Calculated properties

At the SOGGA level, HfNb2Te6 (C2/m) (remark: doubtful: it includes the strain energy of another functional's geometry) shows a formation energy of -0.5 eV atom⁻¹. According to MACE-MPA-0 (machine-learned potential), BaSrOsRhO6 (R3) has a formation energy of -1.8 eV atom⁻¹. At the WC level, SrCaGeO4 (Cmcm) (remark: doubtful: it includes the strain energy of another functional's geometry) shows a formation energy of -2.6 eV atom⁻¹. According to r²SCAN, Pd2SiGe5P4 (P1) has a formation energy of -0.2 eV atom⁻¹. At the PBEsol level, La4Rh4InGa (C2/m) shows a formation energy of -0.7 eV atom⁻¹. At the PBEsol level, Ti3Mo2C5 (C2/m) shows a formation energy of -0.6 eV atom⁻¹. At the r²SCAN-L level, MoRh3Al2 (P4/mmm) (remark: doubtful: it includes the strain energy of another functional's geometry) shows a formation energy of -0.7 eV atom⁻¹. According to SOGGA, CaHgO2 (P63/mmc) (remark: doubtful: it includes the strain energy of another functional's geometry) has a formation energy of -1.8 eV atom⁻¹. At the r²SCAN+SOC level, Ti4AuC2Sb (P-6m2) (remark: doubtful: it includes the strain energy of another functional's geometry) shows a formation energy of -0.8 eV atom⁻¹. At the PBEsol+D3 level, SrCa2N2 (P-3m1) (remark: doubtful: it includes the strain energy of another functional's geometry) shows a formation energy of -1.1 eV atom⁻¹. At the MACE-MPA-0 (machine-learned potential) level, ZrNbO4 (C2/m) shows a formation energy of -3.0 eV atom⁻¹. According to r²SCAN, Cu4Al4TeSe3S4 (P1) has a formation energy of -0.8 eV atom⁻¹. According to rev-vdW-DF2, Ti3Ga2O (P4132) (remark: doubtful: it includes the strain energy of another functional's geometry) has a formation energy of -1.3 eV atom⁻¹. According to HSE06+D3(BJ), InGa3TeSe2S (Pm) (remark: doubtful: it includes the strain energy of another functional's geometry) has a formation energy of -0.6 eV atom⁻¹. According to r²SCAN+rVV10, CrPtNi3 (C2/m) (remark: doubtful: a missing or small moment may come from starting with too little spin, or none) has a formation energy of 0.0 eV atom⁻¹. At the r²SCAN level, Co4V2Si3Ge (Amm2) shows a formation energy of -0.2 eV atom⁻¹.